Simulation summary

1. Co$_{2}$FeGa in Fm$\bar{3}$m, double counting: fixed, kelvin: 600, wavelength: 633: r2SCAN+DMFT at 600 K with a fixed double counting, paramagnetic, from the conductivity under 0.5 eV DMFT plasma energy from the partial conductivity sum rule with a cutoff of 0.5 eV 3.37 eV